H-transfer step from adsorbed CH$_{3}$C(O)$_{2}$CHC(CH$_{3}$)O to the Mo(111) surface, CH$_{3}$C(O)$_{2}$CHC(CH$_{3}$)O* → CH$_{3}$C(O)$_{2}$CHC(CH$_{2}$)O* + H*
functional: harmonic transition-state theory on optB88-vdW//rev-vdW-DF2
remark: the same calculation in rev-vdW-DF2 missed its lab check on barriers
log10(k$_{f}$/s⁻¹) at 200 °C: 11.1
log10(k$_{f}$/s⁻¹) at 300 °C: 11.3
log10(k$_{f}$/s⁻¹) at 400 °C: 11.5
log10(k$_{rev}$/s⁻¹) at 300 °C, per site at unit coverages: 7.5

H-transfer step from adsorbed CHOH to the Ru(10-15) surface, CHOH* → HCO* + H*
functional: harmonic transition-state theory on rev-vdW-DF2
remark: this method missed its lab check on barriers
log10(k$_{f}$/s⁻¹) at 200 °C: 8.2
log10(k$_{f}$/s⁻¹) at 300 °C: 9.0
log10(k$_{f}$/s⁻¹) at 400 °C: 9.6
log10(k$_{rev}$/s⁻¹) at 300 °C, per site at unit coverages: 0.6

dissociation of adsorbed N$_{2}$H$_{4}$ into adsorbed NH$_{2}$NH and H on NH-precovered Rh(211) (9.4 NH per nm²), 1.07 nm² surface supercell
functional: harmonic transition-state theory on RPBE//rev-vdW-DF2
remark: the surface itself rearranges
log10(k$_{f}$/s⁻¹) at 200 °C: 0.9
log10(k$_{f}$/s⁻¹) at 300 °C: 2.8
log10(k$_{f}$/s⁻¹) at 400 °C: 4.2
log10(k$_{rev}$/s⁻¹) at 300 °C, per site at unit coverages: 3.3
decadic logarithm of the reactive sticking coefficient at 300 °C in the absence of blocking by the layer: -13.8

CH$_{3}$CH$_{2}$CH$_{2}$CH$_{2}$(ads) → CH$_{3}$CH$_{2}$CH$_{2}$CH(ads) + H(ads) on RhAl(110) with mixed Al/Rh termination
functional: harmonic transition-state theory on rev-vdW-DF2
remark: this method missed its lab check on barriers
log10(k$_{f}$/s⁻¹) at 200 °C: 6.8
log10(k$_{f}$/s⁻¹) at 300 °C: 7.9
log10(k$_{f}$/s⁻¹) at 400 °C: 8.7
log10(k$_{rev}$/s⁻¹) at 300 °C, per site at unit coverages: 8.9

the reaction CH2CHCHCH2O* → CH2CHCHCH2* + O* on Ir(211)
functional: harmonic transition-state theory on optB88-vdW//rev-vdW-DF2
remark: the same calculation in rev-vdW-DF2 missed its lab check on barriers
log10(k$_{f}$/s⁻¹) at 200 °C: 2.0
log10(k$_{f}$/s⁻¹) at 300 °C: 4.1
log10(k$_{f}$/s⁻¹) at 400 °C: 5.6
log10(k$_{rev}$/s⁻¹) at 300 °C, per site at unit coverages: -3.6